Computed values

bare Ag(111) surface, ordered monolayer of the phosphonic acid C8H19O3P (R-PO(OH)2 → RPO3* + H2, R = octyl), grafting density 3.47 molecules/nm², 1 per simulation cell by BEEF-vdW on rev-vdW-DF2 geometries (remark: not checked against measurements) → reaction energy per molecule (from the uncoated surface and the gas, negative if favourable) -0.26 eV, work function of the uncoated surface 4.63 eV
bare Pt(111) surface, ordered monolayer of the thiol C10H5F17S (R-SH → RS* + ½ H2, R = 1H,1H,2H,2H-perfluorodecyl), grafting density 2.5 molecules/nm², 1 per simulation cell by BEEF-vdW on rev-vdW-DF2 geometries (remark: not checked against measurements) → reaction energy per molecule (from the uncoated surface and the gas, negative if favourable) -1.99 eV, work function of the uncoated surface 5.92 eV
bare Re(0001) surface, ordered monolayer of the amine C12H27N (R-NH2 → RNH2*, R = dodecyl), grafting density 3.81 molecules/nm², 1 per simulation cell by r2SCAN+rVV10 on rev-vdW-DF2 geometries (remark: not checked against measurements) → reaction energy per molecule (from the uncoated surface and the gas, negative if favourable) -2.16 eV, work function of the uncoated surface 5.18 eV
bare wurtzite ZnO(10-10), ordered monolayer of the alcohol C8H18O (R-OH → RO* + H*, R = octyl, H* on a surface anion), 4.47 molecules per nm², 3 per cell by rev-vdW-DF2 (remark: not checked against measurements; protons moved, so the layer isn't quite the equation's product) → reaction energy per molecule (from the uncoated surface and the gas, negative if favourable) -1.94 eV, reaction energy per area (from the uncoated surface and the gas, negative if favourable) -8.7 eV/nm²
clean AlN(10-10) surface, ordered monolayer of the sulfonic acid C12H26O3S (R-SO3H → RSO3* + H*, R = dodecyl, H* on a surface anion), grafting density 3.24 molecules/nm², 1 per simulation cell by BEEF-vdW on rev-vdW-DF2 geometries (remark: not checked against measurements) → reaction energy per molecule (from the uncoated surface and the gas, negative if favourable) -5.51 eV
bare Ir(111), ordered monolayer of the phosphonic acid C7H9O3P (R-PO(OH)2 → RPO3H* + ½ H2, R = benzyl), 5.24 molecules per nm², 2 per cell by BEEF-vdW on rev-vdW-DF2 geometries (remark: not checked against measurements; a thicker slab probably binds a little more strongly) → reaction energy per molecule (from the uncoated surface and the gas, negative if favourable) -0.44 eV
bare rutile GeO2(110), ordered monolayer of the alcohol C8H18O (R-OH → RO* + H*, R = octyl, H* on a surface anion), 3.74 molecules per nm², 2 per cell by optB88-vdW on rev-vdW-DF2 geometries (remark: not checked against measurements; sensitive to the slab's thickness; protons moved, so the layer isn't quite the equation's product) → reaction energy per molecule (from the uncoated surface and the gas, negative if favourable) -2.35 eV
bare Ta(110) surface, ordered monolayer of the phosphonic acid C6H2F5O3P (R-PO(OH)2 → RPO3H* + ½ H2, R = pentafluorophenyl), grafting density 4.35 molecules/nm², 2 per simulation cell by BEEF-vdW on rev-vdW-DF2 geometries (remark: not checked against measurements) → reaction energy per molecule (from the uncoated surface and the gas, negative if favourable) -2.83 eV, work function of the uncoated surface 5.00 eV
Si(111), with one H on each top Si atom, ordered monolayer of the alkene C9H10 (Si-H* + R-CH=CH2 → Si-CH2CH2R*, R = benzyl), 5.21 molecules per nm², 2 per cell by optB88-vdW on rev-vdW-DF2 geometries (remark: not checked against measurements) → reaction energy per molecule (from the uncoated surface and the gas, negative if favourable) -1.57 eV
uncoated θ-TaN(0001) whose outermost layer is Ta, ordered monolayer of the phosphonic acid C6H7O3P (R-PO(OH)2 → RPO3H* + ½ H2, R = phenyl), grafting density 3.36 molecules/nm², 1 per simulation cell by rev-vdW-DF2 (remark: not checked against measurements; the uncoated surface has a lower, rebuilt form; a packing that reacted further is lower, so the layer may not last) → reaction energy per molecule (from the uncoated surface and the gas, negative if favourable) -3.22 eV, reaction energy per area (from the uncoated surface and the gas, negative if favourable) -10.8 eV/nm²
bare GaN(10-10), ordered monolayer of the amine C12H27N (R-NH2 → RNH2*, R = dodecyl), 3.04 molecules per nm², 1 per cell by BEEF-vdW on rev-vdW-DF2 geometries (remark: not checked against measurements; protons moved, so the layer isn't quite the equation's product) → reaction energy per molecule (from the uncoated surface and the gas, negative if favourable) -2.54 eV
bare Au(111) surface, ordered monolayer of the phosphonic acid C10H6F17O3P (R-PO(OH)2 → RPO3* + H2, R = 1H,1H,2H,2H-perfluorodecyl), grafting density 2.29 molecules/nm², 1 per simulation cell by r2SCAN+rVV10 on rev-vdW-DF2 geometries (remark: not checked against measurements; without the herringbone reconstruction) → reaction energy per molecule (from the uncoated surface and the gas, negative if favourable) 0.33 eV, work function of the uncoated surface 5.29 eV
clean NiAl(110) surface, ordered monolayer of the alcohol C12H26O (R-OH → RO* + ½ H2, R = dodecyl), grafting density 3.46 molecules/nm², 2 per simulation cell by optB88-vdW on rev-vdW-DF2 geometries (remark: not checked against measurements) → reaction energy per molecule (from the uncoated surface and the gas, negative if favourable) -2.26 eV
pristine (110) surface of rutile TiO2, ordered monolayer of the amine C6H7N (R-NH2 → RNH2*, R = phenyl), grafting density 5.23 molecules/nm², 2 per simulation cell by r2SCAN+rVV10 on rev-vdW-DF2 geometries (remark: not checked against measurements; sensitive to the slab's thickness; not every molecule is bonded to the surface) → reaction energy per molecule (from the uncoated surface and the gas, negative if favourable) -1.19 eV
hydroxylated monoclinic ZrO2 (-111) with a bridging OH coverage of 4.5 per nm², ordered monolayer of the aminosilane C14H16F17NSi (O-H* + R-SiMe2(NMe2) → O-SiMe2R* + HNMe2, R = 1H,1H,2H,2H-perfluorodecyl), grafting density 2.25 molecules/nm², 1 per simulation cell by rev-vdW-DF2 (remark: not checked against measurements) → reaction energy per molecule (from the uncoated surface and the gas, negative if favourable) -1.46 eV, reaction energy per area (from the uncoated surface and the gas, negative if favourable) -3.3 eV/nm²
bare Ru(0001) surface, ordered monolayer of the phosphonic acid C7H9O3P (R-PO(OH)2 → RPO3H* + ½ H2, R = benzyl), grafting density 3.97 molecules/nm², 2 per simulation cell by r2SCAN+rVV10 on rev-vdW-DF2 geometries (remark: not checked against measurements) → reaction energy per molecule (from the uncoated surface and the gas, negative if favourable) -2.82 eV, work function of the uncoated surface 5.17 eV
bare CoSi2(111), ending in a Si-Co-Si trilayer, ordered monolayer of the thiol C8H18S (R-SH → RS* + ½ H2, R = octyl), grafting density 3.28 molecules/nm², 2 per simulation cell by rev-vdW-DF2 (remark: not checked against measurements) → reaction energy per molecule (from the uncoated surface and the gas, negative if favourable) -2.04 eV, reaction energy per area (from the uncoated surface and the gas, negative if favourable) -6.7 eV/nm², work function of the uncoated surface 5.32 eV
bare Rh(111) surface, ordered monolayer of the carboxylic acid C7H6O2 (R-COOH → RCOO* + ½ H2, R = phenyl), grafting density 4.02 molecules/nm², 2 per simulation cell by r2SCAN+rVV10 on rev-vdW-DF2 geometries (remark: not checked against measurements) → reaction energy per molecule (from the uncoated surface and the gas, negative if favourable) -1.42 eV, work function of the uncoated surface 5.25 eV
bare tetragonal SrTiO3(001), SrO-ended, ordered monolayer of the thiol C12H26S (R-SH → RS* + H*, R = dodecyl, H* on a surface anion), grafting density 3.3 molecules/nm², 1 per simulation cell by r2SCAN+rVV10 on rev-vdW-DF2 geometries (remark: not checked against measurements) → reaction energy per molecule (from the uncoated surface and the gas, negative if favourable) -2.39 eV
bare Ti(0001) surface, ordered monolayer of the thiol C12H26S (R-SH → RS* + ½ H2, R = dodecyl), grafting density 5.39 molecules/nm², 2 per simulation cell by rev-vdW-DF2 (remark: not checked against measurements; r2SCAN+rVV10's magnetism here may be an artefact; without spin, though the layer may be magnetic) → reaction energy per molecule (from the uncoated surface and the gas, negative if favourable) -3.72 eV, reaction energy per area (from the uncoated surface and the gas, negative if favourable) -20.0 eV/nm²
bare Al(111) surface, ordered monolayer of the thiol C12H26S (R-SH → RS* + ½ H2, R = dodecyl), grafting density 3.63 molecules/nm², 1 per simulation cell by optB88-vdW on rev-vdW-DF2 geometries (remark: not checked against measurements; a thicker slab binds a little more weakly) → reaction energy per molecule (from the uncoated surface and the gas, negative if favourable) -2.58 eV
pristine (110) surface of rutile SnO2, ordered monolayer of the phosphonic acid C12H27O3P (R-PO(OH)2 → RPO3H* + H*, R = dodecyl, H* on a surface anion), grafting density 4.66 molecules/nm², 2 per simulation cell by r2SCAN+rVV10 on rev-vdW-DF2 geometries (remark: not checked against measurements; sensitive to the slab's thickness; not every molecule is bonded to the surface) → reaction energy per molecule (from the uncoated surface and the gas, negative if favourable) -3.80 eV
bare (0001)-oriented α-Al2O3 substrate, ordered monolayer of the carboxylic acid C12H25NO2 (R-COOH → RCOO* + H*, R = 11-aminoundecyl, H* on a surface anion), grafting density 3.41 molecules/nm², 2 per simulation cell by rev-vdW-DF2 (remark: not checked against measurements) → reaction energy per molecule (from the uncoated surface and the gas, negative if favourable) -3.24 eV, reaction energy per area (from the uncoated surface and the gas, negative if favourable) -11.0 eV/nm²
clean RuO2(110) surface, ordered monolayer of the sulfonic acid C6H6O3S (R-SO3H → RSO3* + H*, R = phenyl, H* on a surface anion), grafting density 5.1 molecules/nm², 2 per simulation cell by rev-vdW-DF2 (remark: not checked against measurements; r2SCAN+rVV10's magnetism here may be an artefact; not every molecule is bonded to the surface; without spin, though the layer may be magnetic) → reaction energy per molecule (from the uncoated surface and the gas, negative if favourable) -1.77 eV, reaction energy per area (from the uncoated surface and the gas, negative if favourable) -9.0 eV/nm²
clean hexagonal La2O3(0001) slab, ordered monolayer of the sulfonic acid C4H10O3S (R-SO3H → RSO3* + H*, R = butyl, H* on a surface anion), grafting density 2.99 molecules/nm², 2 per simulation cell by BEEF-vdW on rev-vdW-DF2 geometries (remark: not checked against measurements; includes a rearrangement of the surface) → reaction energy per molecule (from the uncoated surface and the gas, negative if favourable) -2.49 eV
bare tetragonal W2N(001), of the β-Mo2N type, ordered monolayer of the amine C18H39N (R-NH2 → RNH2*, R = octadecyl), 5.46 molecules per nm², 1 per cell by optB88-vdW on rev-vdW-DF2 geometries (remark: not checked against measurements; the uncoated surface has a lower, rebuilt form) → reaction energy per molecule (from the uncoated surface and the gas, negative if favourable) -3.30 eV
bare Cu(110) surface, ordered monolayer of the carboxylic acid C13H26O2 (R-COOH → RCOO* + ½ H2, R = dodecyl), grafting density 5.58 molecules/nm², 1 per simulation cell by optB88-vdW on rev-vdW-DF2 geometries (remark: not checked against measurements; a thicker slab binds a little more weakly) → reaction energy per molecule (from the uncoated surface and the gas, negative if favourable) -2.55 eV
clean ZrN(100) surface, ordered monolayer of the phosphonic acid C4H11O3P (R-PO(OH)2 → RPO3H* + ½ H2, R = butyl), grafting density 3.82 molecules/nm², 2 per simulation cell by rev-vdW-DF2 (remark: not checked against measurements) → reaction energy per molecule (from the uncoated surface and the gas, negative if favourable) -4.11 eV, reaction energy per area (from the uncoated surface and the gas, negative if favourable) -15.7 eV/nm², work function of the uncoated surface 2.73 eV
hydroxylated m-HfO2(-111) (terminal OH: 2.3 per nm², bridging OH: 2.3 per nm²), ordered monolayer of the aminosilane C10H17NSi (O-H* + R-SiMe2(NMe2) → O-SiMe2R* + HNMe2, R = phenyl), grafting density 2.29 molecules/nm², 1 per simulation cell by r2SCAN+rVV10 on rev-vdW-DF2 geometries (remark: not checked against measurements) → reaction energy per molecule (from the uncoated surface and the gas, negative if favourable) -1.28 eV
bare WC(0001), ending in W, ordered monolayer of the phosphonic acid C10H6F17O3P (R-PO(OH)2 → RPO3H* + ½ H2, R = 1H,1H,2H,2H-perfluorodecyl), grafting density 3.42 molecules/nm², 1 per simulation cell by r2SCAN+rVV10 on rev-vdW-DF2 geometries (remark: not checked against measurements) → reaction energy per molecule (from the uncoated surface and the gas, negative if favourable) -3.58 eV, work function of the uncoated surface 5.14 eV
pristine (010) surface of β-Ga2O3, ordered monolayer of the thiol C8H18S (R-SH → RS* + H*, R = octyl, H* on a surface anion), grafting density 2.91 molecules/nm², 2 per simulation cell by BEEF-vdW on rev-vdW-DF2 geometries (remark: not checked against measurements; the uncoated surface has a lower, rebuilt form) → reaction energy per molecule (from the uncoated surface and the gas, negative if favourable) -2.43 eV
bare Pd(111), ordered monolayer of the amine C8H19N (R-NH2 → RNH2*, R = octyl), 3.81 molecules per nm², 1 per cell by BEEF-vdW on rev-vdW-DF2 geometries (remark: not checked against measurements; r2SCAN+rVV10's magnetism here may be an artefact) → reaction energy per molecule (from the uncoated surface and the gas, negative if favourable) -1.00 eV, work function of the uncoated surface 5.47 eV